With MEAM (force field), we obtain for cubic TiCo₇ (Fm3̄m) (-0.75% biaxial strain in the (001) plane) a volume of 11.4 Å³ per atom.
Calculations on NiCu3Al3 (R3m) with r2SCAN yield a mass density of 6.069 g cm⁻³, a mean nearest-neighbour distance of 2.508 Å, a unit-cell edge length a of 2.706 Å, a length of lattice vector c of 42.76 Å and an average nearest-neighbor distance at the 12-coordinate Ni site of 2.580 Å.